First-principles data

r2SCAN+U gives NiPtGeO5 (Cc) an enthalpy of formation of -1.23 eV/atom.
r²SCAN gives YThCoC2 (No. 107) an enthalpy of formation of -0.34 eV/atom.
r2SCAN+rVV10 predicts that Bi4O2(SO4)S3 (No. 2) has an enthalpy of formation of -1.10 eV/atom.
As measured, Bi2Se3 (R-3m) has a formation enthalpy of -33.45 kcal/mol (298 K, thermochemical measurement). r2SCAN+D4 predicts that bismuth selenide (No. 227) has an enthalpy of formation of -0.16 eV/atom.
r²SCAN predicts that MgNpRuO6 (No. 2) has an enthalpy of formation of -2.40 eV/atom.
r²SCAN gives BaHg2(AsO4)2 (P21/c) an enthalpy of formation of -1.45 eV/atom.
r2SCAN+rVV10 predicts that Ag7BiGe3O12 (No. 149) has an enthalpy of formation of -0.93 eV/atom.
r2SCAN+U gives CoScZrO5 (P-1) an enthalpy of formation of -3.03 eV/atom.
r2SCAN+rVV10 predicts that Hg2Se (No. 15) has an enthalpy of formation of -0.12 eV/atom.
r2SCAN+U predicts that Cu2NiF8 (No. 60) has an enthalpy of formation of -1.82 eV/atom.
r2SCAN+rVV10 predicts that NaScTe2 (No. 164) has an enthalpy of formation of -1.41 eV/atom.
revTPSS gives FeCo2Ga2Ge (No. 65) an enthalpy of formation of -0.23 eV/atom.
HSE gives Fe2GeO5 (No. 26) an enthalpy of formation of -1.67 eV/atom.
r2SCAN+U gives Zn11Ga2O14 (No. 160) (spin polarisation off) an enthalpy of formation of -1.78 eV/atom.
r²SCAN predicts that Ti3WN6 (No. 12) has an enthalpy of formation of -1.14 eV/atom.
r²SCAN predicts that Mn3FeGe3 (No. 36) has an enthalpy of formation of -0.10 eV/atom.